First-principles data

orthorhombic SrCaPt₂Ga₄ (Amm2, orthorhombic)
functional: PBEsol
density of states within about 0.2 eV of the Fermi energy: 0.434 states/eV per atom
VRH shear modulus G: 31.98 GPa
VRH-averaged elastic modulus E: 82.00 GPa
Poisson's ratio (Hill): 0.282
longitudinal sound speed in the polycrystalline material: 3.563 km/s
speed of sound (shear waves, polycrystal): 1.964 km/s

CV2 (P-3m1), +1.2% uniaxial strain along [11-20]
functional: HISS
remark: doubtful: the cells may differ in a second way, such as a distortion that only some of them made, so their differences needn't come from the stated change
density of states within about 0.2 eV of the Fermi energy: 0.237 states/eV per atom
Fermi velocity averaged over the Fermi surface: 5.549 10⁵ m/s
energy difference ΔE with respect to the unstrained lattice: -8.741 meV atom⁻¹
uniaxial stress (+ tensile, − compressive): -3.952 GPa

orthorhombic Co₄AlIn₂Ge (Pmmm, orthorhombic), biaxially strained by +1.5% in the (001) plane
functional: LDA
density of states within about 0.2 eV of the Fermi energy: 0.548 states/eV per atom
degree of spin polarisation around E_F: 25.26 %
maximum spin magnetic moment on a single atom: 0.606 μB

tetragonal Pb₄Bi₂O (I4/mmm, tetragonal)
functional: r²SCAN+rVV10
density of states within about 0.2 eV of the Fermi energy: 0.192 states/eV per atom

tetragonal MnFeS₂ (P-4m2, tetragonal)
functional: vdW-DF-cx
density of states within about 0.2 eV of the Fermi energy: 0.965 states/eV per atom
Fermi velocity averaged over the Fermi surface: 2.199 10⁵ m/s
degree of spin polarisation around E_F: -44.89 %
maximum spin magnetic moment on a single atom: 1.012 μB

1T-TaSe₂, ε_[11-20] = +1.6%, uniaxial
functional: HSE06+D3(BJ)
density of states within about 0.2 eV of the Fermi energy: 0.395 states/eV per atom
Fermi velocity averaged over the Fermi surface: 6.775 10⁵ m/s
energy difference ΔE with respect to the unstrained lattice: 2.619 meV atom⁻¹
uniaxial stress (+ tensile, − compressive): 2.564 GPa

cubic TiIr₇ (Fm-3m, cubic), biaxially strained by +2% in the (001) plane
functional: HSE06
density of states within about 0.2 eV of the Fermi energy: 0.702 states/eV per atom
energy difference ΔE with respect to the unstrained lattice: 22.06 meV atom⁻¹
avg. in-plane stress (+ = tension): 12.19 GPa

tetragonal ZrAgGa₂ (P4/mmm, tetragonal)
functional: HSE06
density of states within about 0.2 eV of the Fermi energy: 0.279 states/eV per atom
VRH shear modulus G: 57.13 GPa
VRH-averaged elastic modulus E: 146.1 GPa
elastic constant C11: 166.5 GPa
elastic constant C12: 85.23 GPa
elastic constant C13: 77.44 GPa

tetragonal Ti₄IrAu (P4/mmm, tetragonal)
functional: TM
density of states within about 0.2 eV of the Fermi energy: 0.479 states/eV per atom

orthorhombic MoZn₃ (Pmm2, orthorhombic)
functional: r²SCAN+rVV10
density of states within about 0.2 eV of the Fermi energy: 0.343 states/eV per atom
Fermi velocity averaged over the Fermi surface: 4.423 10⁵ m/s

Zr4CSb2P (P-3m1)
functional: LAK
density of states within about 0.2 eV of the Fermi energy: 0.520 states/eV per atom

trigonal La₂Ag₂SiGa (P3m1, trigonal)
functional: PBEsol
density of states within about 0.2 eV of the Fermi energy: 0.852 states/eV per atom
VRH shear modulus G: 28.42 GPa
VRH-averaged elastic modulus E: 75.58 GPa
elastic constant C11: 134.5 GPa
elastic constant C12: 69.03 GPa
elastic constant C13: 58.91 GPa

cubic CrGe (P2₁3, cubic), biaxially strained by +0.5% in the (001) plane
functional: r2SCAN
density of states within about 0.2 eV of the Fermi energy: 0.522 states/eV per atom
degree of spin polarisation around E_F: -43.39 %
maximum spin magnetic moment on a single atom: 2.055 μB
energy difference ΔE with respect to the unstrained lattice: 0.585 meV atom⁻¹
avg. in-plane stress (+ = tension): 1.429 GPa

BaPdZn2Al (Imm2), at 2 GPa
functional: r2SCAN
density of states within about 0.2 eV of the Fermi energy: 0.458 states/eV per atom

Ti6PdIn (Pm-3)
functional: SCAN+rVV10
density of states within about 0.2 eV of the Fermi energy: 1.115 states/eV per atom

trigonal Hf₃S₃Se₂Te (P3m1, trigonal)
functional: LDA
density of states within about 0.2 eV of the Fermi energy: 0.196 states/eV per atom